{"formula": "TS2 for the aqueous H2O2 oxidation of the In-P bond in the In(OH)2(H2O)-PH2 cluster model of InP", "case": "1 further explicit water, etchant at 1 mol/L, multistep oxidation; at this point: In-O forms", "xc": "B3LYP-D4/C-PCM", "r(In–P_leaving) [Å]": 2.537, "absolute value of the imaginary frequency [1/cm]": 56, "length of the partially formed In-O bond [Å]": 2.822, "entering group–reaction centre–leaving group angle [degrees]": 80}